According to r2SCAN+rVV10, a surface Si atom (bonded to Si and 4 Ti, and to Ta of the adsorbate; level with the adsorbate-free surface's top heavy atom; one of 2 alike) beside reacted Ta(NtBu)(NEt2)3 (split into C12H29N3Ta (on Si and Ti) and C4H10N (on Si and Ti)) on bare C54-TiSi2(001) (coverage 0.64 per nm²) (remark: the thin slab distorts; the surface is metastable, as it has a lower form; other products may be lower) has a bond length Si-Si of 2.49 Å, a shortest bond length Si-Ti of 2.58 Å, a longest bond length Si-Ti of 2.81 Å and a bond length Si-Ta (to the adsorbate) of 2.72 Å. At the r²SCAN level, a complex of a substitutional Bi impurity and a native Si interstitial in diamond cubic Si (charge -1, Cs symmetry) (remark: further local modes may be missing) shows a bond length Si-Si (the shortest at the defect, 64-site cell, one k-point) of 2.252 Å and a net spin moment of 0 μB.